DFT results

KNCO(11-20) surface (space group R3m), 10.4 Å film | r2SCAN | E_vac − E_VBM 5.73 eV
MnTe2S6 (space group C2/m), sheet, 1 layer | r2SCAN | E_vac − E_VBM 5.73 eV
ordered Cd0.2Zn0.8Se0.2Te0.8(100) surface (space group Imm2), 8.6 Å film | r2SCAN+D3(BJ) | E_vac − E_VBM 5.56 eV
GaBaSbF(101) surface (space group P4/nmm), 8.3 Å film | r2SCAN+SOC | E_vac − E_VBM 3.96 eV
AlCsTe2(100) surface (space group I4/mcm), 13.4 Å film | PBEsol | E_vac − E_VBM 5.23 eV
ordered BiSbS1.5Te1.5 (space group P2/m), free-standing 2D crystal, 3 layers | TASK | E_vac − E_VBM 5.00 eV
Zn2HgTe3(010) surface (space group Imm2), 19.7 Å film | LDA | E_vac − E_VBM 5.17 eV
AlGa2BAs4(010) surface (space group Cm), 7.7 Å film | HSE06 | E_vac − E_VBM 5.49 eV
RuCs2O2Cl4(100) surface (space group I4/mmm), 14.5 Å film | HSE06 | E_vac − E_VBM 7.54 eV
Cd3Hg2STe4 (space group R3m), (11-20) surface, 6.8 Å film | EV93 | E_vac − E_VBM 4.90 eV
cubic Mg2Si(311) surface, 17.2 Å film | LDA | E_vac − E_VBM 3.55 eV
MgPSe3, free-standing 2D crystal | HSE06 | E_vac − E_VBM 6.60 eV